Within PBEsol, SnPbPCl in P2/m is found to have an atomic volume of 26.0 A^3/atom. Within LDA, a (110) slab of TiNbGa$_2$ intermetallic in Pmmm (11.4 Å film) is found to have an average nearest-neighbour interatomic distance of 2.714 Å, a film thickness measured between the outermost atomic centers of 9.525 Å and a smallest interatomic separation of 2.669 Å. TiNiCuZn intermetallic in P4mm was studied in PET-OMat-S (machine-learned potential), where its elastic stiffness c44 equals 66.38 GPa and its Voigt-Reuss-Hill Poisson ratio ν$_{VRH}$ equals 0.364. S substituting for N (site 1 of 6) in ScGaAlN3 in P3m1 (16.7% S) was studied in PBE, where its calculated maximum gap around the Fermi energy equals 1.472 eV and its calculated energy of the lowest unoccupied state relative to the highest occupied state equals 0.000 eV.